{"formula": "CsC", "sg": "Pnma, orthorhombic", "case": "P substituting for C (6-fold site), 1 in every 16 substituted", "xc": "BLYP", "remark": "doubtful: it includes the strain energy of another functional's geometry", "substitution energy [eV]": 0.6}
{"formula": "Al₃AuSc₂", "sg": "R-3m, rhombohedral", "case": "Pd substituting for Au, 1 in every 8 substituted", "xc": "r2SCAN meta-GGA", "substitution energy [eV]": -0.5}
{"formula": "MgNi2In", "sg": "P4/mmm", "case": "Cu substituting for Mg, 1 in 8", "xc": "HSE06 hybrid DFT", "substitution energy [eV]": 0.8}
{"formula": "GaCrTaC", "sg": "P-3m1, trigonal", "case": "Se substituting for C (next to 6 Cr), 1 in every 8 substituted", "xc": "r2SCAN meta-GGA", "substitution energy [eV]": 2.3}
{"formula": "Mo₂SSe₂Te", "case": "P substituting for Se (site 2 of 2) in a sheet, 1 in every 12 substituted", "xc": "HSE06 hybrid DFT", "remark": "doubtful: it includes the strain energy of another functional's geometry", "substitution energy [eV]": 1.5}
{"formula": "braggite (Pt₃PdS₄)", "case": "As substituting for S, 1 in every 16 substituted", "xc": "DFT-LDA", "remark": "doubtful: it includes the strain energy of another functional's geometry", "substitution energy [eV]": 1.5}
{"formula": "AgRuF₆", "sg": "P-31c, trigonal", "case": "Fe substituting for Ru, 1 in every 6 substituted", "xc": "HSE06 hybrid DFT", "remark": "doubtful: it includes the strain energy of another functional's geometry", "substitution energy [eV]": 0.5}
{"formula": "IrZrP", "sg": "P31m, trigonal", "case": "Fe substituting for Ir, 1 in every 9 substituted", "xc": "MACE-MPA-0 (machine-learned potential)", "substitution energy [eV]": 0.0}
{"formula": "Ti₂MgO₄", "sg": "I4₁/amd, tetragonal", "case": "Pb substituting for Ti, 1 in every 8 substituted", "xc": "HSE06 hybrid DFT", "substitution energy [eV]": 5.7}
{"formula": "Nb₂HfCN₂", "sg": "I4mm, tetragonal", "case": "P substituting for C, 1 in every 5 substituted", "xc": "PET-MAD-S 1.6 (machine-learned potential)", "substitution energy [eV]": 1.4}
{"formula": "monazite-type calcium selenate", "case": "F substituting for O (site 4 of 4), 1 in every 16 substituted", "xc": "r2SCAN meta-GGA", "substitution energy [eV]": -0.6}
{"formula": "MgS2O7", "sg": "P-1", "case": "Te substituting for S (4-fold site), 1 in 8", "xc": "HSE06 hybrid DFT", "substitution energy [eV]": 3.5}
{"formula": "Zn₂CdS₃", "sg": "Imm2, orthorhombic", "case": "Ag substituting for Cd, 1 in every 5 substituted", "xc": "PET-OMAD-S (machine-learned potential)", "substitution energy [eV]": 1.6}
{"formula": "In4AlSb5", "sg": "F222", "case": "Si substituting for In (site 2 of 2), 1 in 12", "xc": "DFT (PBEsol)", "remark": "doubtful", "substitution energy [eV]": 1.2}
{"formula": "Sn3Ge3Se2Te4", "sg": "P1", "case": "Ga substituting for Ge (site 3 of 3), 1 in 6", "xc": "optB88-vdW", "remark": "doubtful: it includes the strain energy of another functional's geometry", "substitution energy [eV]": -0.1}
{"formula": "VBaO₃Cl", "sg": "Pnma, orthorhombic", "case": "S substituting for Cl, 1 in every 8 substituted", "xc": "r2SCAN+rVV10", "remark": "doubtful: it includes the strain energy of another functional's geometry", "substitution energy [eV]": 3.3}
{"formula": "Hg₂Yb", "sg": "P6/mmm, hexagonal", "case": "La substituting for Yb, 1 in every 12 substituted", "xc": "DFT (PBEsol)", "substitution energy [eV]": -0.2}
{"formula": "Sn₂LaMg", "sg": "I-42m, tetragonal", "case": "Au substituting for Mg, 1 in every 8 substituted", "xc": "HSE06 hybrid DFT", "substitution energy [eV]": 0.2}
{"formula": "ordered In₀.₈₇₅Ga₀.₁₂₅As", "sg": "I-4m2, tetragonal", "case": "Zn substituting for In (site 3 of 3), 1 in every 14 substituted", "xc": "DFT (PBEsol)", "substitution energy [eV]": 0.5}
{"formula": "Sc₄Sr₃O₉", "sg": "R3, rhombohedral", "case": "K substituting for Sr (site 3 of 3), 1 in every 6 substituted", "xc": "SevenNet-l3i5 (machine-learned potential)", "remark": "doubtful", "substitution energy [eV]": 3.5}
{"formula": "Zr₂MgN₃", "sg": "Pnma, orthorhombic", "case": "Sn substituting for Mg, 1 in every 8 substituted", "xc": "r2SCAN+rVV10", "remark": "doubtful: it includes the strain energy of another functional's geometry", "substitution energy [eV]": 4.4}
{"formula": "tin disulfide (SnS₂)", "sg": "I4₁/amd, tetragonal", "case": "Ru substituting for Sn, 1 in every 8 substituted", "xc": "HSE06 hybrid DFT", "remark": "doubtful: the cell isn't fully relaxed", "substitution energy [eV]": 0.5}
{"formula": "Cu3Au-type Ir₃Ti", "case": "Pd substituting for Ir, 1 in every 24 substituted", "xc": "r2SCAN-L", "remark": "doubtful: it includes the strain energy of another functional's geometry", "substitution energy [eV]": 0.4}
{"formula": "pentatitanium trisilicide (Ti₅Si₃)", "sg": "P6₃/mcm, hexagonal", "case": "Rh substituting for Ti (8-fold site), 1 in every 20 substituted", "xc": "HSE06 hybrid DFT", "substitution energy [eV]": -0.1}
{"formula": "A15 Cr₃Ge", "case": "Au substituting for Cr, 1 in every 24 substituted", "xc": "DFT (PBEsol)", "substitution energy [eV]": 2.7}
{"formula": "AlYGeO₅", "sg": "Pbam, orthorhombic", "case": "Sn substituting for Al, 1 in every 4 substituted", "xc": "HSE06 hybrid DFT", "remark": "doubtful: it includes the strain energy of another functional's geometry", "substitution energy [eV]": 7.7}
{"formula": "PtNi2Cu3Al6", "sg": "P4mm", "case": "Co substituting for Ni (site 1 of 2), 1 in 8", "xc": "r2SCAN meta-GGA", "substitution energy [eV]": 0.4}
{"formula": "gamma-gallium selenide", "sg": "R3m, rhombohedral", "case": "In substituting for Ga (site 2 of 2), 1 in every 14 substituted", "xc": "PET-OMat-S+D3(BJ) (machine-learned potential)", "substitution energy [eV]": 0.2}
{"formula": "VNbTa₂N₄", "sg": "P-6m2, hexagonal", "case": "C substituting for N (next to 3 Ta and 3 V), 1 in every 16 substituted", "xc": "r2SCAN+rVV10", "substitution energy [eV]": 2.0}
{"formula": "tungsten digermanide (WGe₂)", "sg": "I4/mmm, tetragonal", "case": "Pd substituting for W, 1 in every 9 substituted", "xc": "BLYP", "remark": "doubtful: it includes the strain energy of another functional's geometry", "substitution energy [eV]": 0.1}
{"formula": "InYSe₂", "sg": "R-3m, rhombohedral", "case": "Ba substituting for Y, 1 in every 7 substituted", "xc": "vdW-DF-C09", "remark": "doubtful: it includes the strain energy of another functional's geometry", "substitution energy [eV]": 1.0}
{"formula": "PdZrAs", "sg": "P6₃/mmc, hexagonal", "case": "Ti substituting for Zr (site 1 of 2), 1 in every 16 substituted", "xc": "r2SCAN meta-GGA", "substitution energy [eV]": 1.1}